DFT results

compound, space group, system, theory, net spin moment of the cell [μB], largest spin moment on one atom [μB]
monoclinic silicon ditelluride (SiTe₂), "C2/c, no. 15", "Nb_{Si} center, 1 in every 12 substituted", HSE06+D3(BJ), 1, 0.787